Computed values

[r²SCAN+rVV10] VW3Se8 (P-6m2), at T = 300 K: phonon thermal conductivity (κ_ph) = 33 W m-1 K-1, κ_lat without phonon-isotope scattering = 36 W m-1 K-1, lattice thermal conductivity κ_L for 100 nm grains = 14 W m-1 K-1, phonon thermal diffusivity D_ph = 18 mm²/s, volumetric heat capacity at constant volume = 1.85 MJ/(m³ K), heat-capacity-weighted mean anharmonic linewidth relative to frequency (%) = 0.37
[r2SCAN] InAlO3 (Pnma), at T = 300 K: phononic part of the thermal conductivity for heat flow along the crystallographic a axis = 7.0 W m-1 K-1, lattice thermal conductivity along the b axis = 6.6 W m-1 K-1, lattice thermal conductivity along [001] = 7.2 W m-1 K-1
[r2SCAN] ordered CaSe0.25S0.75 (P2/c), at T = 300 K: phonon thermal conductivity (κ_ph) = 9.0 W m-1 K-1, κ_lat without phonon-isotope scattering = 9.3 W m-1 K-1, lattice thermal conductivity κ_L for 100 nm grains = 5.3 W m-1 K-1, phonon thermal diffusivity D_ph = 5.6 mm²/s, volumetric heat capacity at constant volume = 1.62 MJ/(m³ K), heat-capacity-weighted mean anharmonic linewidth relative to frequency (%) = 0.76
[r2SCAN] YAlTeO6 (P-31c), at T = 600 K: phononic part of the thermal conductivity for heat flow along the crystallographic a axis = 6.0 W m-1 K-1, lattice thermal conductivity along the b axis = 6.0 W m-1 K-1, lattice thermal conductivity along [001] = 4.7 W m-1 K-1
[r2SCAN] SrZr(PO4)2 (P-1), at T = 300 K: phononic part of the thermal conductivity for heat flow along the crystallographic a axis = 2.2 W m-1 K-1, lattice thermal conductivity along the b axis = 1.7 W m-1 K-1, lattice thermal conductivity along [001] = 1.6 W m-1 K-1
[r²SCAN+U] Y2CoPdO6 (P2_1/c), at T = 600 K: phonon thermal conductivity (κ_ph) = 2.9 W m-1 K-1, κ_lat without phonon-isotope scattering = 2.9 W m-1 K-1, lattice thermal conductivity κ_L for 100 nm grains = 2.5 W m-1 K-1, phonon thermal diffusivity D_ph = 0.86 mm²/s, volumetric heat capacity at constant volume = 3.40 MJ/(m³ K), heat-capacity-weighted mean anharmonic linewidth relative to frequency (%) = 4.3
[r²SCAN+rVV10] SrMg2As2 (P-3m1), at T = 300 K: phonon thermal conductivity (κ_ph) = 8.7 W m-1 K-1, κ_lat without phonon-isotope scattering = 8.8 W m-1 K-1, lattice thermal conductivity κ_L for 100 nm grains = 5.6 W m-1 K-1, phonon thermal diffusivity D_ph = 5.6 mm²/s, volumetric heat capacity at constant volume = 1.56 MJ/(m³ K), heat-capacity-weighted mean anharmonic linewidth relative to frequency (%) = 0.87
[r²SCAN+rVV10] Rb2ZnGeSe4 (I-42m), at T = 600 K: phonon thermal conductivity (κ_ph) = 0.95 W m-1 K-1, κ_lat without phonon-isotope scattering = 0.96 W m-1 K-1, lattice thermal conductivity κ_L for 100 nm grains = 0.85 W m-1 K-1, phonon thermal diffusivity D_ph = 0.64 mm²/s, volumetric heat capacity at constant volume = 1.49 MJ/(m³ K), heat-capacity-weighted mean anharmonic linewidth relative to frequency (%) = 5.3
[r2SCAN] La2PtO4 (Cmce), at T = 300 K: phononic part of the thermal conductivity for heat flow along the crystallographic a axis = 3.6 W m-1 K-1, lattice thermal conductivity along the b axis = 9.7 W m-1 K-1, lattice thermal conductivity along [001] = 11 W m-1 K-1
[r2SCAN] SrAl2(P2O7)2 (P-1), at 600 K: phononic part of the thermal conductivity for heat flow along the crystallographic a axis = 2.9 W m-1 K-1, lattice thermal conductivity along the b axis = 2.8 W m-1 K-1, lattice thermal conductivity along [001] = 1.9 W m-1 K-1
[r2SCAN] WAl4 (Cm), at T = 300 K (remark: metallic, and in good metals electrons carry most of the heat; the lattice part leaves out scattering by electrons, so may be too high): phononic part of the thermal conductivity for heat flow along the crystallographic a axis = 6.0 W m-1 K-1, lattice thermal conductivity along the b axis = 2.9 W m-1 K-1, lattice thermal conductivity along [001] = 5.0 W m-1 K-1
[r²SCAN+U] MnCr2F8 (I-42m), at T = 600 K: phononic part of the thermal conductivity for heat flow along the crystallographic a axis = 3.0 W m-1 K-1, lattice thermal conductivity along the b axis = 3.0 W m-1 K-1, lattice thermal conductivity along [001] = 1.6 W m-1 K-1
[r2SCAN] Ca2HfSnN4 (P2/m), at T = 600 K: phononic part of the thermal conductivity for heat flow along the crystallographic a axis = 3.9 W m-1 K-1, lattice thermal conductivity along the b axis = 5.4 W m-1 K-1, lattice thermal conductivity along [001] = 3.1 W m-1 K-1
[r2SCAN] B4C (Cm), at 300 K: phononic part of the thermal conductivity for heat flow along the crystallographic a axis = 150 W m-1 K-1, lattice thermal conductivity along the b axis = 150 W m-1 K-1, lattice thermal conductivity along [001] = 150 W m-1 K-1 [experimental value: B4C (R-3m): thermal conductivity 27.63 W/(m K); B4C (rhombohedral, R-3m): thermal conductivity 29 W/(m K) (293 K)]
[r2SCAN] VP4 (C2/c), at 600 K: phononic part of the thermal conductivity for heat flow along the crystallographic a axis = 16 W m-1 K-1, lattice thermal conductivity along the b axis = 8.1 W m-1 K-1, lattice thermal conductivity along [001] = 10 W m-1 K-1
[r2SCAN] TlCuHfS3 (Cmcm), at T = 300 K: phonon thermal conductivity (κ_ph) = 1.5 W m-1 K-1, κ_lat without phonon-isotope scattering = 1.6 W m-1 K-1, lattice thermal conductivity κ_L for 100 nm grains = 1.4 W m-1 K-1, phonon thermal diffusivity D_ph = 0.86 mm²/s, volumetric heat capacity at constant volume = 1.80 MJ/(m³ K), heat-capacity-weighted mean anharmonic linewidth relative to frequency (%) = 5.1
[r2SCAN] PtBe5 (F-43m), at T = 600 K: phonon thermal conductivity (κ_ph) = 9.1 W m-1 K-1, κ_lat without phonon-isotope scattering = 9.1 W m-1 K-1, lattice thermal conductivity κ_L for 100 nm grains = 7.0 W m-1 K-1, phonon thermal diffusivity D_ph = 2.2 mm²/s, volumetric heat capacity at constant volume = 4.19 MJ/(m³ K), heat-capacity-weighted mean anharmonic linewidth relative to frequency (%) = 1.8
[r²SCAN+U] Sr3FeRhO6 (R-3c), at T = 300 K: phonon thermal conductivity (κ_ph) = 5.6 W m-1 K-1, κ_lat without phonon-isotope scattering = 5.6 W m-1 K-1, lattice thermal conductivity κ_L for 100 nm grains = 4.3 W m-1 K-1, phonon thermal diffusivity D_ph = 2.2 mm²/s, volumetric heat capacity at constant volume = 2.57 MJ/(m³ K), heat-capacity-weighted mean anharmonic linewidth relative to frequency (%) = 2.1
[r2SCAN] Li3AlSiO5 (Pna2_1), at T = 600 K: phonon thermal conductivity (κ_ph) = 6.7 W m-1 K-1, κ_lat without phonon-isotope scattering = 6.7 W m-1 K-1, lattice thermal conductivity κ_L for 100 nm grains = 5.1 W m-1 K-1, phonon thermal diffusivity D_ph = 1.8 mm²/s, volumetric heat capacity at constant volume = 3.69 MJ/(m³ K), heat-capacity-weighted mean anharmonic linewidth relative to frequency (%) = 2.7
[r²SCAN+rVV10] BaSr3Sb2O (I4mm), at T = 300 K: phonon thermal conductivity (κ_ph) = 2.7 W m-1 K-1, κ_lat without phonon-isotope scattering = 2.7 W m-1 K-1, lattice thermal conductivity κ_L for 100 nm grains = 1.9 W m-1 K-1, phonon thermal diffusivity D_ph = 2.1 mm²/s, volumetric heat capacity at constant volume = 1.26 MJ/(m³ K), heat-capacity-weighted mean anharmonic linewidth relative to frequency (%) = 2.3
[r2SCAN] AlOF (Pnma), at 600 K: phonon thermal conductivity (κ_ph) = 3.6 W m-1 K-1, κ_lat without phonon-isotope scattering = 3.7 W m-1 K-1, lattice thermal conductivity κ_L for 100 nm grains = 3.3 W m-1 K-1, phonon thermal diffusivity D_ph = 1.0 mm²/s, volumetric heat capacity at constant volume = 3.60 MJ/(m³ K), heat-capacity-weighted mean anharmonic linewidth relative to frequency (%) = 3.9
[r2SCAN] Zr2Pd2GaSb (I-42d), at T = 600 K: phonon thermal conductivity (κ_ph) = 5.7 W m-1 K-1, κ_lat without phonon-isotope scattering = 5.8 W m-1 K-1, lattice thermal conductivity κ_L for 100 nm grains = 3.9 W m-1 K-1, phonon thermal diffusivity D_ph = 2.9 mm²/s, volumetric heat capacity at constant volume = 2.00 MJ/(m³ K), heat-capacity-weighted mean anharmonic linewidth relative to frequency (%) = 0.94
[r²SCAN+rVV10] MnPt3O8 (R-3m), at T = 600 K: phonon thermal conductivity (κ_ph) = 36 W m-1 K-1, κ_lat without phonon-isotope scattering = 36 W m-1 K-1, lattice thermal conductivity κ_L for 100 nm grains = 20 W m-1 K-1, phonon thermal diffusivity D_ph = 11 mm²/s, volumetric heat capacity at constant volume = 3.28 MJ/(m³ K), heat-capacity-weighted mean anharmonic linewidth relative to frequency (%) = 0.65
[r2SCAN] Sr6CdSn(BO3)6 (R-3), at 600 K: phononic part of the thermal conductivity for heat flow along the crystallographic a axis = 1.1 W m-1 K-1, lattice thermal conductivity along the b axis = 1.1 W m-1 K-1, lattice thermal conductivity along [001] = 1.4 W m-1 K-1
[r²SCAN+rVV10] Ca5Al2Sb6 (Pbam), at T = 600 K: phonon thermal conductivity (κ_ph) = 1.0 W m-1 K-1, κ_lat without phonon-isotope scattering = 1.0 W m-1 K-1, lattice thermal conductivity κ_L for 100 nm grains = 0.85 W m-1 K-1, phonon thermal diffusivity D_ph = 0.72 mm²/s, volumetric heat capacity at constant volume = 1.41 MJ/(m³ K), heat-capacity-weighted mean anharmonic linewidth relative to frequency (%) = 3.8
[r²SCAN+rVV10] In5P3S3 (Pmm2), at T = 300 K: phonon thermal conductivity (κ_ph) = 5.8 W m-1 K-1, κ_lat without phonon-isotope scattering = 5.8 W m-1 K-1, lattice thermal conductivity κ_L for 100 nm grains = 3.4 W m-1 K-1, phonon thermal diffusivity D_ph = 4.0 mm²/s, volumetric heat capacity at constant volume = 1.43 MJ/(m³ K), heat-capacity-weighted mean anharmonic linewidth relative to frequency (%) = 1.5
[r²SCAN+rVV10] Ca2SnI6 (P-31m), at T = 300 K: phononic part of the thermal conductivity for heat flow along the crystallographic a axis = 1.2 W m-1 K-1, lattice thermal conductivity along the b axis = 1.2 W m-1 K-1, lattice thermal conductivity along [001] = 0.43 W m-1 K-1
[r2SCAN] potassium metaantimonate (KSbO3) (Fd-3m), at T = 300 K: phonon thermal conductivity (κ_ph) = 3.3 W m-1 K-1, κ_lat without phonon-isotope scattering = 3.3 W m-1 K-1, lattice thermal conductivity κ_L for 100 nm grains = 2.9 W m-1 K-1, phonon thermal diffusivity D_ph = 1.5 mm²/s, volumetric heat capacity at constant volume = 2.23 MJ/(m³ K), heat-capacity-weighted mean anharmonic linewidth relative to frequency (%) = 2.9
[r2SCAN] lithium indium double tungstate (LiInW2O8) (C2/c), at T = 300 K: phononic part of the thermal conductivity for heat flow along the crystallographic a axis = 3.3 W m-1 K-1, lattice thermal conductivity along the b axis = 2.6 W m-1 K-1, lattice thermal conductivity along [001] = 5.4 W m-1 K-1
[r²SCAN+U+rVV10] MnSn2(BO3)2 (C2/m), at T = 600 K: phonon thermal conductivity (κ_ph) = 1.7 W m-1 K-1, κ_lat without phonon-isotope scattering = 1.7 W m-1 K-1, lattice thermal conductivity κ_L for 100 nm grains = 1.5 W m-1 K-1, phonon thermal diffusivity D_ph = 0.63 mm²/s, volumetric heat capacity at constant volume = 2.75 MJ/(m³ K), heat-capacity-weighted mean anharmonic linewidth relative to frequency (%) = 6.0
[r2SCAN] Y2CrO6 (C2/c), at T = 300 K: phononic part of the thermal conductivity for heat flow along the crystallographic a axis = 1.4 W m-1 K-1, lattice thermal conductivity along the b axis = 2.0 W m-1 K-1, lattice thermal conductivity along [001] = 1.9 W m-1 K-1
[r2SCAN] 6H-carborundum (P6_3mc), at T = 600 K: phonon thermal conductivity (κ_ph) = 140 W m-1 K-1, κ_lat without phonon-isotope scattering = 150 W m-1 K-1, lattice thermal conductivity κ_L for 100 nm grains = 60 W m-1 K-1, phonon thermal diffusivity D_ph = 42 mm²/s, volumetric heat capacity at constant volume = 3.33 MJ/(m³ K), heat-capacity-weighted mean anharmonic linewidth relative to frequency (%) = 0.36